Calculated properties

body-centered cubic molybdenum by PBE -> bulk modulus 260 GPa [lab value: bulk modulus = 267 GPa (isothermal, pressure derivative fixed from ultrasonics, diamond anvil cell XRD)]
TeGeO4 in Cmmm by SevenNet-0 (machine-learned potential) -> bulk modulus 170 GPa
sellaite (magnesium difluoride), on the lattice of FeF2 by PBEsol -> bulk modulus 70 GPa [lab value: unstrained MgF2 (P42/mnm): bulk modulus = 101.9 GPa (adiabatic)]
Na2TaNbO6 in P4/mmm by PBEsol -> bulk modulus 201 GPa
SnNiPF in P4/mmm by PBE -> bulk modulus 63 GPa
Ni2Sn in P6_3/mmc by PBEsol -> bulk modulus 169 GPa
InGaSb2 in P3m1 by LDA -> bulk modulus 50 GPa
BaBe3O4 in P-62c by PBE -> bulk modulus 133 GPa
HfNbO4 in I-4m2 by PBEsol -> bulk modulus 170 GPa
Li4BN2Cl in P4/mmm by PBEsol -> bulk modulus 14 GPa
GaP (gallium monophosphide) in F-43m, on the lattice of GaAs by PBE+D3(BJ) -> bulk modulus 44 GPa [lab value: unstrained GaP (zincblende, F-43m): bulk modulus = 91 GPa]
LiScO2 (lithium scandium oxide) in P4_12_12 by r²SCAN -> bulk modulus 71 GPa